DFT results

crystal, space group, functional, 300 K mean free path of conduction electrons [nm]
C15 TaV2, Fd-3m, "phonons alone in PBEsol, at 300 K", 1.8
PbThTe, P4/nmm, "phonons alone in PBEsol, at 300 K", 19.9
tetragonal RuCaGe, P4/nmm, "phonons alone in PBEsol, at 300 K", 6.8
orthorhombic Tc₄LuP₂, Cmmm, "phonons alone in PBEsol, at 300 K", 8.2
hexagonal BeNbB, P6₃/mmc, "phonons alone in PBEsol, at 300 K", 33.7
tetragonal AcBaSb, I4/mmm, "phonons alone in PBEsol, at 300 K", 3.4
hexagonal PbAu₂Sb, P6̄m2, "phonons alone in PBEsol, at 300 K", 7.3
trigonal Cd₂Hg₂LaCs, P3̄m1, "phonons alone in PBEsol, at 300 K", 4.6